Simulation summary

Task: estimate the HSE06 with spin-orbit coupling result for Cs2NiSb2 [Cmcm].
Answer: HSE06 spin-splitting energy ΔE at the VBM 0.000 meV, HSE06 valence-band-edge Rashba constant 0.00 eV Å, CBM spin splitting (HSE06) 0.000 meV, Rashba parameter at the conduction band minimum (HSE06) 0.00 eV Å and valley splitting Δv of the valence band edge at the HSE06 level 0.000 meV